1. Y_N defect in a freestanding h-BN monolayer: rev-vdW-DF2 (remark: such values missed their lab check) double donor level (+2/+1) above E_v -1.14 eV, (+2/+1) transition level referenced to vacuum -7.11 eV
2. polar orthorhombic (Pca21) HfO2 with Fe on 6.25% of the cation sites and compensating vacancies on 1.56% of the O sites, stress-free, one quasi-random Hf30Fe2O63 cell, single domain, axis 1 the long one and 3 along the polarization as counted from fluorite: DFT (LDA) (remark: not checked against measurements) C44 83 GPa, C55 85 GPa, C66 127 GPa
3. amorphous In-Ga-Zn oxide (In:Ga:Zn = 3:1:1), O atom (bonded to 4 In at 2.14 to 2.31 Å), defect-free, quenched sample 2: DFT-r2SCAN (remark: such values missed their lab check; a learned potential made the glass) ¹⁷O quadrupolar coupling constant C_Q 1.65 MHz, η_Q 0.38
4. second intermediate in the aqueous cleavage of the Ge-N bond of Ge(OH)3-NHGe(OH)3 (a cluster model of the oxidised surface of a nitride of Ge) by H2O2 (keeping its O-O bond), 3 further explicit waters, etchant at 1 mol/L, associative path; at this point: adduct: B3LYP-D4/C-PCM d(Ge–N) for the bond to the leaving group 2.085 Å